Computed values

| Crystal | Symmetry | Case | Theory | Remark | Vertical emission energy if radiative (hole capture at charge 0) [eV] | Vertical photoionization energy (hole release from charge +1) [eV] |
|---|---|---|---|---|---|---|
| monoclinic HfO₂ | No. 14 | Re-on-Hf substitution, net spin 2 μB at charge +1 and 3 μB at charge 0 | DFT-r2SCAN | a lower electronic state was found; the host also self-traps holes; such energies were too low in their lab check | 1.04 | 3.89 |